Calculated properties

pristine TiN(100), F atom (bonded to Ti of the surface; one of 2 alike) of the adsorbed product of the step WF5* → WF4* + F* (earlier: WF6 dissociates at its bond to F), coverage 0.86 × 10¹⁴ cm⁻² | r2SCAN ΔSCF on r2SCAN+rVV10 geometries (remark: not checked against measurements; the product may have lower forms) | F 1s binding energy shift relative to F bonded to W in gas-phase WF6 (work function of the adsorbate-free surface added): -6.73 eV | F 1s BE shift, initial-state part (adsorbate-free surface WF added, reference: F bonded to W in gas-phase WF6): -4.09 eV | electronic relaxation part of the work-function-corrected fluorine 1s XPS shift vs. F attached to W in WF6 vapour (Φ of the adsorbate-free surface added): -2.64 eV
a-InGaZnO4 (6.9 OH/nm²), F atom (in C5HF6O2; bonded to C; one of 6 alike) of reacted hexafluoroacetylacetone (enol) (split into C5HF6O2 (on Ga) and H (on O)), coverage 0.86 × 10¹⁴ cm⁻² | r2SCAN ΔSCF on r2SCAN+rVV10 geometries (remark: not checked against measurements; one small patch, and a learned potential made the glass; the surface is metastable, as it has a lower form; other products may be lower) | ΔE_B(F 1s) vs. F bonded to C in gas-phase Hhfac, mean of 6 alike atoms: -1.01 eV | initial-state part of the F 1s shift (relative to F bonded to C in gaseous Hhfac, a mean over 6 such atoms): -0.28 eV | final-state (screening) part of the F 1s shift (relative to F bonded to C in gaseous Hhfac, a mean over 6 such atoms): -0.73 eV
fluorinated wurtzite ZnO(10-10), with 11.9 F per nm², F atom (in F6W; bonded to W, and to Zn of the surface; one of 3 alike) of reacted WF6 (split into F5W (on O and Zn) and F (on Zn)), coverage 0.75 per nm² | PBEsol ΔSCF on r2SCAN+rVV10 geometries (remark: not checked against measurements; the surface is metastable, as it has a lower form; other products may be lower) | F 1s core-level shift (CLS) from the line of F bound to W in gas-phase WF6: -1.50 eV
(10-10) face of beta-Si3N4 bearing 4.5 NH2 and 4.5 NH species per square nanometre, F atom (bonded to W; one of 6 alike) of intact adsorbed WF6, coverage 0.76 × 10¹⁴ cm⁻² | HSE06 ΔSCF on r2SCAN+rVV10 geometries (remark: not checked against measurements; a bond of the surface opens; less sure, as electrons probably drifted into a level that the hole pulls down) | F 1s core-level shift (CLS) from the line of F bound to W in gas-phase WF6: -4.56 eV
bare anatase-phase TiO2 (101) substrate, F atom (bonded to C, and to Ti of the surface; one of 2 alike) of intact adsorbed hexafluorobutadiene, coverage 0.86 × 10¹⁴ cm⁻² | PBEsol ΔSCF on r2SCAN+rVV10 geometries (remark: not checked against measurements; at best metastable, as a reacted form is lower) | F 1s chemical shift referenced to F bonded to C in gas-phase C4F6 (F–C 1.35 Å): -0.51 eV
pristine copper (111) substrate, F atom (bonded to Si; one of 2 alike) of intact adsorbed SiF2, coverage 1.14 × 10¹⁴ cm⁻² | r2SCAN ΔSCF on r2SCAN+rVV10 geometries (remark: not checked against measurements) | F 1s binding energy shift relative to F bonded to Si in gas-phase SiF2 (work function of the adsorbate-free surface added): -2.85 eV | F 1s BE shift, initial-state part (adsorbate-free surface WF added, reference: F bonded to Si in gas-phase SiF2): -0.06 eV | electronic relaxation part of the work-function-corrected fluorine 1s XPS shift vs. F attached to Si in SiF2 vapour (Φ of the adsorbate-free surface added): -2.79 eV
a-HfO2 (6.7 OH/nm²), F atom (in C5HF6O2; bonded to C; one of 6 alike) of reacted hexafluoroacetylacetone (enol) (split into C5HF6O2 (on Hf) and H (on O)), coverage 0.84 × 10¹⁴ cm⁻² | r2SCAN ΔSCF on r2SCAN+rVV10 geometries (remark: not checked against measurements; one small patch, and a learned potential made the glass; other products may be lower) | ΔE_B(F 1s) vs. F bonded to C in gas-phase Hhfac, mean of 6 alike atoms: -1.76 eV | initial-state part of the F 1s shift (relative to F bonded to C in gaseous Hhfac, a mean over 6 such atoms): -0.71 eV | final-state (screening) part of the F 1s shift (relative to F bonded to C in gaseous Hhfac, a mean over 6 such atoms): -1.05 eV
pristine GaAs(110), F atom (bonded to Ga of the surface) of reacted XeF2 (split into Xe (with no bond to the surface), F (on Ga) and F (on As)), coverage 0.74 × 10¹⁴ cm⁻² | HSE06 ΔSCF on r2SCAN+rVV10 geometries (remark: not checked against measurements; other products may be lower) | F 1s core-level shift (CLS) from the line of F bound to Xe in gas-phase XeF2: -3.15 eV
hafnon (HfSiO4), defect pair of a La-for-Hf substitution and a F-for-O substitution (La_{Hf}–F_{O}), charge 0, atom: F with 1 Si at 1.65 Å, 1 La at 2.40 Å and 1 Hf at 2.43 Å, part of the defect | PBEsol ΔSCF on r2SCAN geometries (remark: such values missed their lab check, which had only other elements) | ΔE_B(F 1s) relative to F_O (q = +1): -0.35 eV
bare NiSi(010), in the setting Pnma, whose b is the shortest axis, F atom (bonded to Si of the surface; one of 3 alike) of reacted ClF3 (split into Cl (on Si) and 3 × F (on Si)), coverage 0.89 per nm² | RPBE ΔSCF on r2SCAN+rVV10 geometries (remark: not checked against measurements; the thin slab distorts; the surface is metastable, as it has a lower form; other products may be lower) | ΔE_B(F 1s) + Φ(adsorbate-free surface), relative to the average over 3 F bonded to Cl in gaseous ClF3: -3.67 eV
hydroxylated (111) surface of bixbyite-type In2O3 with a bridging OH coverage of 3.4 nm⁻², F atom (in F5W; bonded to W, and to In of the surface; one of 2 alike) of the adsorbed product of the step O-H* + WF6 → O-WF5* + HF, coverage 0.56 × 10¹⁴ cm⁻² | PBEsol ΔSCF on r2SCAN+rVV10 geometries (remark: not checked against measurements; the product may have lower forms) | F 1s core-level shift (CLS) from the line of F bound to W in gas-phase WF6: -3.05 eV
pristine rhodium (111) substrate, F atom (in F5W; bonded to W; F-W 1.89 Å) of the adsorbed product of the step WF6 → WF5* + F*, coverage 1.01 × 10¹⁴ cm⁻² | RPBE ΔSCF on r2SCAN+rVV10 geometries (remark: not checked against measurements; the product may have lower forms; a charge-transfer final state, so the main line may lie higher) | F 1s binding energy shift relative to F bonded to W in gas-phase WF6 (work function of the adsorbate-free surface added): -4.83 eV
(-111)-oriented monoclinic ZrO2 after surface hydroxylation (4.5 × 10¹⁴ OH/cm² in bridging sites), F atom (bonded to C; one of 6 alike) of intact adsorbed hexafluoroacetylacetone (enol), coverage 0.75 × 10¹⁴ cm⁻² | HSE06 ΔSCF on r2SCAN+rVV10 geometries (remark: not checked against measurements; at best metastable, as a reacted form is lower; a bond of the surface opens) | ΔE_B(F 1s) vs. F bonded to C in gas-phase Hhfac, mean of 6 alike atoms: -1.68 eV
clean C54-TiSi2(001), F atom (bonded to C; one of 2 alike) of intact adsorbed CF3, coverage 0.64 × 10¹⁴ cm⁻² | PBEsol ΔSCF on r2SCAN+rVV10 geometries (remark: not checked against measurements; the thin slab distorts; the surface is metastable, as it has a lower form) | F 1s binding energy shift relative to F bonded to H in gas-phase HF (work function of the adsorbate-free surface added): -2.49 eV